Computed values

Formula & Space group & Case & Theory & Formation enthalpy [eV] \\
\hline
scandium orthoaluminate (ScAlO$_{3}$) & R3c & neutral O vacancy defect, relative to the pure elements, supercell of 40 atoms & r2SCAN & 7.07 \\
AgTaO3 & R-3c & neutral Ta-on-Ag antisite, 30-atom cell, from the pure elements & PET-OMAD-S (machine-learned potential) & 0.05 \\
Co3NiSi8 & Pm-3m & neutral Si-on-Co antisite, 24-atom cell, from the pure elements & LDA & 3.25 \\
ordered In$_{0.5}$Ga$_{0.5}$N & P3m1 & neutral In antisite on the Ga site (site 1 of 4), relative to the pure elements, supercell of 48 atoms & LDA & 0.93 \\